DFT results

We ran r2SCAN+U with spin–orbit coupling on Ca4NiO6 (R-3c) (remark: The holes are so heavy that they may hop rather than move in bands, which the calculation assumes) and found that its undoped electrical conductivity over relaxation time at 900 K is 0.00014 ×10¹⁸ per Ω m s.
We ran r2SCAN with spin–orbit coupling on ordered GeTe₀.₈S₀.₂ (No. 44) (remark: The undoped crystal's own electrons and holes change the coefficient by 10 μV/K or more up to 10¹⁹ per cm³ at 600 K and up to 10¹⁹ at 900 K, and the second set's often at heavier doping and lower temperature too. Those values hang on the gap, and on giving electrons and holes the same relaxation time. r2SCAN usually makes a gap too narrow. HSE06 gives these bands a gap of 0.47 eV) and found that its undoped electrical conductivity over relaxation time at 300 K is 0.012 ×10¹⁸ per Ω m s, its undoped electrical conductivity over relaxation time at 600 K is 0.49 ×10¹⁸ per Ω m s and its undoped electrical conductivity over relaxation time at 900 K is 2.4 ×10¹⁸ per Ω m s.
We ran HSE06 with spin–orbit coupling on Rh₂CaSi₂ (No. 139) and found that its undoped electrical conductivity over relaxation time at 300 K is 520 ×10¹⁸ per Ω m s, its undoped electrical conductivity over relaxation time at 600 K is 520 ×10¹⁸ per Ω m s and its undoped electrical conductivity over relaxation time at 900 K is 520 ×10¹⁸ per Ω m s.
We ran HSE06 with spin–orbit coupling on 1T-HfTe2 (P-3m1) and found that its relaxation-time-normalized electrical conductivity of the undoped crystal parallel to the a axis at 300 K is 56 ×10¹⁸ per Ω m s, its relaxation-time-normalized electrical conductivity of the undoped crystal parallel to the a axis at 600 K is 61 ×10¹⁸ per Ω m s, its relaxation-time-normalized electrical conductivity of the undoped crystal parallel to the a axis at 900 K is 68 ×10¹⁸ per Ω m s, its ratio of c-axis electrical conductivity to relaxation time at 300 K without doping is 10 ×10¹⁸ per Ω m s, its ratio of c-axis electrical conductivity to relaxation time at 600 K without doping is 11 ×10¹⁸ per Ω m s and its ratio of c-axis electrical conductivity to relaxation time at 900 K without doping is 12 ×10¹⁸ per Ω m s.
We ran r2SCAN with spin–orbit coupling on SrTeS₂ (No. 15) (remark: The undoped crystal's own electrons and holes change the coefficient by 10 μV/K or more up to 10¹⁹ per cm³ at 900 K, and the second set's often at heavier doping and lower temperature too. Those values, of which some even have their sign reversed, hang on the gap, and on giving electrons and holes the same relaxation time. r2SCAN usually makes a gap too narrow. HSE06 gives these bands a gap of 1.45 eV) and found that its undoped electrical conductivity over relaxation time at 600 K is 0.0022 ×10¹⁸ per Ω m s and its undoped electrical conductivity over relaxation time at 900 K is 0.074 ×10¹⁸ per Ω m s.
We ran r2SCAN with spin–orbit coupling on Ca4P2O (I4/mmm) and found that its undoped electrical conductivity over relaxation time at 900 K is 0.00027 ×10¹⁸ per Ω m s.
We ran r2SCAN with spin–orbit coupling on Cu₃PO₄ (No. 121) (remark: The undoped crystal's own electrons and holes change the coefficient by 10 μV/K or more up to 10²¹ per cm³ at 300 K, up to 10²¹ at 600 K and up to 10²¹ at 900 K, and the second set's often at heavier doping and lower temperature too. Those values, of which some even have their sign reversed, hang on the overlap, and on giving electrons and holes the same relaxation time. r2SCAN can close a real gap. HSE06 gives these bands a gap of 1.26 eV) and found that its relaxation-time-normalized electrical conductivity of the undoped crystal parallel to the a axis at 300 K is 15 ×10¹⁸ per Ω m s, its relaxation-time-normalized electrical conductivity of the undoped crystal parallel to the a axis at 600 K is 20 ×10¹⁸ per Ω m s, its relaxation-time-normalized electrical conductivity of the undoped crystal parallel to the a axis at 900 K is 26 ×10¹⁸ per Ω m s, its ratio of c-axis electrical conductivity to relaxation time at 300 K without doping is 12 ×10¹⁸ per Ω m s, its ratio of c-axis electrical conductivity to relaxation time at 600 K without doping is 16 ×10¹⁸ per Ω m s and its ratio of c-axis electrical conductivity to relaxation time at 900 K without doping is 22 ×10¹⁸ per Ω m s.
We ran HSE06 with spin–orbit coupling on Sb₂TeS₂ (No. 160) and found that its relaxation-time-normalized electrical conductivity of the undoped crystal parallel to the a axis at 600 K is 0.0093 ×10¹⁸ per Ω m s, its relaxation-time-normalized electrical conductivity of the undoped crystal parallel to the a axis at 900 K is 0.17 ×10¹⁸ per Ω m s, its ratio of c-axis electrical conductivity to relaxation time at 600 K without doping is 0.0057 ×10¹⁸ per Ω m s and its ratio of c-axis electrical conductivity to relaxation time at 900 K without doping is 0.091 ×10¹⁸ per Ω m s.
We ran HSE06 with spin–orbit coupling on ZnTe (P6422) and found that its relaxation-time-normalized electrical conductivity of the undoped crystal parallel to the a axis at 900 K is 0.0013 ×10¹⁸ per Ω m s and its ratio of c-axis electrical conductivity to relaxation time at 900 K without doping is 0.0045 ×10¹⁸ per Ω m s.
When CdAg₂SiTe₂Se₂ (No. 5) is calculated with HSE06 with spin–orbit coupling, the intrinsic electrical conductivity in the most conductive direction divided by the relaxation time at 600 K is 3.5e-05 ×10¹⁸ per Ω m s, the intrinsic electrical conductivity in the most conductive direction divided by the relaxation time at 900 K is 0.0035 ×10¹⁸ per Ω m s, the undoped electrical conductivity normalised by relaxation time τ (second principal axis, 600 K) is 3.4e-05 ×10¹⁸ per Ω m s, the undoped electrical conductivity normalised by relaxation time τ (second principal axis, 900 K) is 0.0034 ×10¹⁸ per Ω m s, the undoped electrical conductivity normalised by relaxation time τ (third principal axis, 600 K) is 3e-05 ×10¹⁸ per Ω m s and the undoped electrical conductivity normalised by relaxation time τ (third principal axis, 900 K) is 0.0030 ×10¹⁸ per Ω m s.
When RhLa₃O₆ (No. 148) is calculated with r2SCAN with spin–orbit coupling (remark: The undoped crystal's own electrons and holes change the coefficient by 10 μV/K or more up to 10¹⁸ per cm³ at 900 K, and the second set's often at heavier doping and lower temperature too. Those values hang on the gap, and on giving electrons and holes the same relaxation time. r2SCAN usually makes a gap too narrow. HSE06 gives these bands a gap of 3.23 eV; The holes are so heavy that they may hop rather than move in bands, which the calculation assumes), the relaxation-time-normalized electrical conductivity of the undoped crystal parallel to the a axis at 900 K is 0.00015 ×10¹⁸ per Ω m s and the ratio of c-axis electrical conductivity to relaxation time at 900 K without doping is 0.00012 ×10¹⁸ per Ω m s.
When ordered Mg₀.₂₅Hg₀.₇₅Se (No. 121) is calculated with r2SCAN with spin–orbit coupling (remark: The undoped crystal's own electrons and holes change the coefficient by 10 μV/K or more up to 10¹⁹ per cm³ at 600 K and up to 10²⁰ at 900 K, and the second set's often at heavier doping and lower temperature too. Those values, of which some even have their sign reversed, hang on the gap, and on giving electrons and holes the same relaxation time. r2SCAN usually makes a gap too narrow. HSE06 gives these bands a gap of 0.69 eV), the relaxation-time-normalized electrical conductivity of the undoped crystal parallel to the a axis at 300 K is 0.013 ×10¹⁸ per Ω m s, the relaxation-time-normalized electrical conductivity of the undoped crystal parallel to the a axis at 600 K is 0.32 ×10¹⁸ per Ω m s, the relaxation-time-normalized electrical conductivity of the undoped crystal parallel to the a axis at 900 K is 1.1 ×10¹⁸ per Ω m s, the ratio of c-axis electrical conductivity to relaxation time at 300 K without doping is 0.012 ×10¹⁸ per Ω m s, the ratio of c-axis electrical conductivity to relaxation time at 600 K without doping is 0.30 ×10¹⁸ per Ω m s and the ratio of c-axis electrical conductivity to relaxation time at 900 K without doping is 1.0 ×10¹⁸ per Ω m s.
We ran HSE06 with spin–orbit coupling on SnCdGeAsP (No. 1) and found that its undoped electrical conductivity over relaxation time at 300 K is 0.58 ×10¹⁸ per Ω m s, its undoped electrical conductivity over relaxation time at 600 K is 2.4 ×10¹⁸ per Ω m s and its undoped electrical conductivity over relaxation time at 900 K is 5.3 ×10¹⁸ per Ω m s.
When ordered Hg₀.₅Zn₀.₅Te (No. 31) is calculated with HSE06 with spin–orbit coupling, the relaxation-time-normalized electrical conductivity of the undoped crystal parallel to the a axis at 600 K is 0.0024 ×10¹⁸ per Ω m s, the relaxation-time-normalized electrical conductivity of the undoped crystal parallel to the a axis at 900 K is 0.045 ×10¹⁸ per Ω m s, the σb/τ (undoped, 600 K) is 0.0018 ×10¹⁸ per Ω m s, the σb/τ (undoped, 900 K) is 0.035 ×10¹⁸ per Ω m s, the ratio of c-axis electrical conductivity to relaxation time at 600 K without doping is 0.0018 ×10¹⁸ per Ω m s and the ratio of c-axis electrical conductivity to relaxation time at 900 K without doping is 0.037 ×10¹⁸ per Ω m s.
When rutile PtO₂ is calculated with r2SCAN with spin–orbit coupling (remark: The undoped crystal's own electrons and holes change the coefficient by 10 μV/K or more up to 10²¹ per cm³ at 300 K, up to 10²¹ at 600 K and up to 10²¹ at 900 K, and the second set's often at heavier doping and lower temperature too. Those values, of which some even have their sign reversed, hang on the overlap, and on giving electrons and holes the same relaxation time. r2SCAN can close a real gap. HSE06 gives these bands a gap of 0.74 eV), the relaxation-time-normalized electrical conductivity of the undoped crystal parallel to the a axis at 300 K is 49 ×10¹⁸ per Ω m s, the relaxation-time-normalized electrical conductivity of the undoped crystal parallel to the a axis at 600 K is 54 ×10¹⁸ per Ω m s, the relaxation-time-normalized electrical conductivity of the undoped crystal parallel to the a axis at 900 K is 65 ×10¹⁸ per Ω m s, the ratio of c-axis electrical conductivity to relaxation time at 300 K without doping is 42 ×10¹⁸ per Ω m s, the ratio of c-axis electrical conductivity to relaxation time at 600 K without doping is 50 ×10¹⁸ per Ω m s and the ratio of c-axis electrical conductivity to relaxation time at 900 K without doping is 66 ×10¹⁸ per Ω m s.
When NbBr₄ (No. 12) is calculated with r2SCAN with spin–orbit coupling (remark: The undoped crystal's own electrons and holes change the coefficient by 10 μV/K or more up to 10¹⁸ per cm³ at 600 K and up to 10¹⁹ at 900 K, and the second set's often at heavier doping and lower temperature too. Those values, of which some even have their sign reversed, hang on the gap, and on giving electrons and holes the same relaxation time. r2SCAN usually makes a gap too narrow. HSE06 gives these bands a gap of 1.75 eV; The holes are so heavy that they may hop rather than move in bands, which the calculation assumes), the undoped electrical conductivity over relaxation time at 600 K is 0.00046 ×10¹⁸ per Ω m s and the undoped electrical conductivity over relaxation time at 900 K is 0.016 ×10¹⁸ per Ω m s.
We ran r2SCAN with spin–orbit coupling on NbRhSn (F-43m) (remark: The undoped crystal's own electrons and holes change the coefficient by 10 μV/K or more up to 10¹⁹ per cm³ at 900 K, and the second set's often at heavier doping and lower temperature too. Those values hang on the gap, and on giving electrons and holes the same relaxation time. HSE06 gives these bands a gap of 1.28 eV) and found that its undoped electrical conductivity over relaxation time at 600 K is 0.0033 ×10¹⁸ per Ω m s and its undoped electrical conductivity over relaxation time at 900 K is 0.11 ×10¹⁸ per Ω m s.
We ran r2SCAN with spin–orbit coupling on ZrS₂ (No. 186) (remark: The undoped crystal's own electrons and holes change the coefficient by 10 μV/K or more up to 10¹⁸ per cm³ at 900 K, and the second set's often at heavier doping and lower temperature too. Those values hang on the gap, and on giving electrons and holes the same relaxation time. r2SCAN usually makes a gap too narrow. HSE06 gives these bands a gap of 1.77 eV) and found that its relaxation-time-normalized electrical conductivity of the undoped crystal parallel to the a axis at 600 K is 9.4e-05 ×10¹⁸ per Ω m s, its relaxation-time-normalized electrical conductivity of the undoped crystal parallel to the a axis at 900 K is 0.011 ×10¹⁸ per Ω m s, its ratio of c-axis electrical conductivity to relaxation time at 600 K without doping is 9.4e-05 ×10¹⁸ per Ω m s and its ratio of c-axis electrical conductivity to relaxation time at 900 K without doping is 0.0087 ×10¹⁸ per Ω m s.
We ran HSE06 with spin–orbit coupling on orthorhombic Ru₂Si₃ and found that its relaxation-time-normalized electrical conductivity of the undoped crystal parallel to the a axis at 600 K is 8.4e-05 ×10¹⁸ per Ω m s, its relaxation-time-normalized electrical conductivity of the undoped crystal parallel to the a axis at 900 K is 0.0049 ×10¹⁸ per Ω m s, its σb/τ (undoped, 600 K) is 0.00023 ×10¹⁸ per Ω m s, its σb/τ (undoped, 900 K) is 0.014 ×10¹⁸ per Ω m s, its ratio of c-axis electrical conductivity to relaxation time at 600 K without doping is 0.00014 ×10¹⁸ per Ω m s and its ratio of c-axis electrical conductivity to relaxation time at 900 K without doping is 0.0084 ×10¹⁸ per Ω m s.
When PbZrS3 (Pnma) is calculated with r2SCAN with spin–orbit coupling, the relaxation-time-normalized electrical conductivity of the undoped crystal parallel to the a axis at 900 K is 0.00051 ×10¹⁸ per Ω m s, the σb/τ (undoped, 900 K) is 0.0015 ×10¹⁸ per Ω m s and the ratio of c-axis electrical conductivity to relaxation time at 900 K without doping is 0.00011 ×10¹⁸ per Ω m s.
When Cu2BeSiSe4 (I-42m) is calculated with HSE06 with spin–orbit coupling, the undoped electrical conductivity over relaxation time at 900 K is 0.00027 ×10¹⁸ per Ω m s.
When Pt₂PdMgO₆ (No. 65) is calculated with r2SCAN with spin–orbit coupling (remark: The undoped crystal's own electrons and holes change the coefficient by 10 μV/K or more up to 10¹⁹ per cm³ at 900 K, and the second set's often at heavier doping and lower temperature too. Those values hang on the gap, and on giving electrons and holes the same relaxation time. r2SCAN usually makes a gap too narrow. HSE06 gives these bands a gap of 2.18 eV), the relaxation-time-normalized electrical conductivity of the undoped crystal parallel to the a axis at 600 K is 0.00028 ×10¹⁸ per Ω m s, the relaxation-time-normalized electrical conductivity of the undoped crystal parallel to the a axis at 900 K is 0.0092 ×10¹⁸ per Ω m s, the σb/τ (undoped, 600 K) is 0.00034 ×10¹⁸ per Ω m s, the σb/τ (undoped, 900 K) is 0.014 ×10¹⁸ per Ω m s, the ratio of c-axis electrical conductivity to relaxation time at 600 K without doping is 0.0026 ×10¹⁸ per Ω m s and the ratio of c-axis electrical conductivity to relaxation time at 900 K without doping is 0.11 ×10¹⁸ per Ω m s.
When ordered Ba₀.₅Sr₁.₅Ge (No. 26) is calculated with HSE06 with spin–orbit coupling, the relaxation-time-normalized electrical conductivity of the undoped crystal parallel to the a axis at 300 K is 8.5e-05 ×10¹⁸ per Ω m s, the relaxation-time-normalized electrical conductivity of the undoped crystal parallel to the a axis at 600 K is 0.040 ×10¹⁸ per Ω m s, the relaxation-time-normalized electrical conductivity of the undoped crystal parallel to the a axis at 900 K is 0.41 ×10¹⁸ per Ω m s, the σb/τ (undoped, 300 K) is 1.3e-05 ×10¹⁸ per Ω m s, the σb/τ (undoped, 600 K) is 0.0074 ×10¹⁸ per Ω m s and the σb/τ (undoped, 900 K) is 0.091 ×10¹⁸ per Ω m s.
We ran r2SCAN with spin–orbit coupling on SnHgRb₂Te₄ (No. 121) (remark: The undoped crystal's own electrons and holes change the coefficient by 10 μV/K or more up to 10¹⁸ per cm³ at 600 K and up to 10¹⁹ at 900 K, and the second set's often at heavier doping and lower temperature too. Those values, of which some even have their sign reversed, hang on the gap, and on giving electrons and holes the same relaxation time. r2SCAN usually makes a gap too narrow. HSE06 gives these bands a gap of 1.00 eV) and found that its relaxation-time-normalized electrical conductivity of the undoped crystal parallel to the a axis at 300 K is 8.2e-06 ×10¹⁸ per Ω m s, its relaxation-time-normalized electrical conductivity of the undoped crystal parallel to the a axis at 600 K is 0.0094 ×10¹⁸ per Ω m s, its relaxation-time-normalized electrical conductivity of the undoped crystal parallel to the a axis at 900 K is 0.13 ×10¹⁸ per Ω m s, its ratio of c-axis electrical conductivity to relaxation time at 300 K without doping is 8.3e-06 ×10¹⁸ per Ω m s, its ratio of c-axis electrical conductivity to relaxation time at 600 K without doping is 0.010 ×10¹⁸ per Ω m s and its ratio of c-axis electrical conductivity to relaxation time at 900 K without doping is 0.15 ×10¹⁸ per Ω m s.
When RhGaZn₃O₆ (No. 160) is calculated with r2SCAN with spin–orbit coupling (remark: The undoped crystal's own electrons and holes change the coefficient by 10 μV/K or more up to 10¹⁸ per cm³ at 600 K and up to 10¹⁹ at 900 K, and the second set's often at heavier doping and lower temperature too. Those values, of which some even have their sign reversed, hang on the gap, and on giving electrons and holes the same relaxation time. r2SCAN usually makes a gap too narrow. HSE06 gives these bands a gap of 2.30 eV; The holes are so heavy that they may hop rather than move in bands, which the calculation assumes), the relaxation-time-normalized electrical conductivity of the undoped crystal parallel to the a axis at 600 K is 0.0030 ×10¹⁸ per Ω m s, the relaxation-time-normalized electrical conductivity of the undoped crystal parallel to the a axis at 900 K is 0.073 ×10¹⁸ per Ω m s, the ratio of c-axis electrical conductivity to relaxation time at 600 K without doping is 0.0019 ×10¹⁸ per Ω m s and the ratio of c-axis electrical conductivity to relaxation time at 900 K without doping is 0.039 ×10¹⁸ per Ω m s.
We ran r2SCAN with spin–orbit coupling on HgGeS (Pmmn) (remark: The undoped crystal's own electrons and holes change the coefficient by 10 μV/K or more up to 10²⁰ per cm³ at 300 K, up to 10²⁰ at 600 K and up to 10²⁰ at 900 K, and the second set's often at heavier doping and lower temperature too. Those values, of which some even have their sign reversed, hang on the overlap, and on giving electrons and holes the same relaxation time. r2SCAN can close a real gap. HSE06 gives these bands no gap) and found that its relaxation-time-normalized electrical conductivity of the undoped crystal parallel to the a axis at 300 K is 38 ×10¹⁸ per Ω m s, its relaxation-time-normalized electrical conductivity of the undoped crystal parallel to the a axis at 600 K is 41 ×10¹⁸ per Ω m s, its relaxation-time-normalized electrical conductivity of the undoped crystal parallel to the a axis at 900 K is 47 ×10¹⁸ per Ω m s, its σb/τ (undoped, 300 K) is 27 ×10¹⁸ per Ω m s, its σb/τ (undoped, 600 K) is 30 ×10¹⁸ per Ω m s and its σb/τ (undoped, 900 K) is 35 ×10¹⁸ per Ω m s.
We ran r2SCAN with spin–orbit coupling on CoHfAs (No. 62) (remark: The undoped crystal's own electrons and holes change the coefficient by 10 μV/K or more up to 10²¹ per cm³ at 300 K, up to 10²¹ at 600 K and up to 10²¹ at 900 K, and the second set's often at heavier doping and lower temperature too. Those values, of which some even have their sign reversed, hang on the overlap, and on giving electrons and holes the same relaxation time. r2SCAN can close a real gap. HSE06 gives these bands no gap) and found that its relaxation-time-normalized electrical conductivity of the undoped crystal parallel to the a axis at 300 K is 9.0 ×10¹⁸ per Ω m s, its relaxation-time-normalized electrical conductivity of the undoped crystal parallel to the a axis at 600 K is 11 ×10¹⁸ per Ω m s, its relaxation-time-normalized electrical conductivity of the undoped crystal parallel to the a axis at 900 K is 14 ×10¹⁸ per Ω m s, its σb/τ (undoped, 300 K) is 17 ×10¹⁸ per Ω m s, its σb/τ (undoped, 600 K) is 27 ×10¹⁸ per Ω m s and its σb/τ (undoped, 900 K) is 37 ×10¹⁸ per Ω m s.
When KC3O4N3 (C2/m) is calculated with r2SCAN with spin–orbit coupling (remark: The undoped crystal's own electrons and holes change the coefficient by 10 μV/K or more up to 10¹⁸ per cm³ at 900 K, and the second set's often at heavier doping and lower temperature too. Those values hang on the gap, and on giving electrons and holes the same relaxation time. r2SCAN usually makes a gap too narrow. HSE06 gives these bands a gap of 1.61 eV), the intrinsic electrical conductivity in the most conductive direction divided by the relaxation time at 600 K is 0.00019 ×10¹⁸ per Ω m s, the intrinsic electrical conductivity in the most conductive direction divided by the relaxation time at 900 K is 0.011 ×10¹⁸ per Ω m s, the undoped electrical conductivity normalised by relaxation time τ (second principal axis, 600 K) is 0.00011 ×10¹⁸ per Ω m s, the undoped electrical conductivity normalised by relaxation time τ (second principal axis, 900 K) is 0.0066 ×10¹⁸ per Ω m s, the undoped electrical conductivity normalised by relaxation time τ (third principal axis, 600 K) is 8e-05 ×10¹⁸ per Ω m s and the undoped electrical conductivity normalised by relaxation time τ (third principal axis, 900 K) is 0.0052 ×10¹⁸ per Ω m s.
When SnMgTm (No. 139) is calculated with hybrid DFT (HSE06), the undoped electrical conductivity over relaxation time at 300 K is 230 ×10¹⁸ per Ω m s, the undoped electrical conductivity over relaxation time at 600 K is 230 ×10¹⁸ per Ω m s and the undoped electrical conductivity over relaxation time at 900 K is 230 ×10¹⁸ per Ω m s.
We ran r2SCAN with spin–orbit coupling on Ag₂BaSe₂ (No. 164) (remark: The undoped crystal's own electrons and holes change the coefficient by 10 μV/K or more up to 10¹⁸ per cm³ at 900 K, and the second set's often at heavier doping and lower temperature too. Those values hang on the gap, and on giving electrons and holes the same relaxation time. r2SCAN usually makes a gap too narrow. HSE06 gives these bands a gap of 1.50 eV) and found that its undoped electrical conductivity over relaxation time at 600 K is 0.00012 ×10¹⁸ per Ω m s and its undoped electrical conductivity over relaxation time at 900 K is 0.0074 ×10¹⁸ per Ω m s.
We ran HSE06 with spin–orbit coupling on Ag₂SrGeS₄ (No. 23) and found that its relaxation-time-normalized electrical conductivity of the undoped crystal parallel to the a axis at 900 K is 0.00072 ×10¹⁸ per Ω m s, its σb/τ (undoped, 900 K) is 0.00054 ×10¹⁸ per Ω m s and its ratio of c-axis electrical conductivity to relaxation time at 900 K without doping is 0.00032 ×10¹⁸ per Ω m s.
When NbAs (No. 109) is calculated with HSE06 with spin–orbit coupling, the relaxation-time-normalized electrical conductivity of the undoped crystal parallel to the a axis at 300 K is 21 ×10¹⁸ per Ω m s, the relaxation-time-normalized electrical conductivity of the undoped crystal parallel to the a axis at 600 K is 40 ×10¹⁸ per Ω m s, the relaxation-time-normalized electrical conductivity of the undoped crystal parallel to the a axis at 900 K is 60 ×10¹⁸ per Ω m s, the ratio of c-axis electrical conductivity to relaxation time at 300 K without doping is 5.5 ×10¹⁸ per Ω m s, the ratio of c-axis electrical conductivity to relaxation time at 600 K without doping is 12 ×10¹⁸ per Ω m s and the ratio of c-axis electrical conductivity to relaxation time at 900 K without doping is 18 ×10¹⁸ per Ω m s.